C10H18I2O4Sn (C2/c) by r2SCAN+rVV10 => mean electron effective mass 13.00 m_e
Yb3OSF5 (Pm) by DFT-r2SCAN => magnetisation 0.26 T, spin polarisation at Fermi level -98 %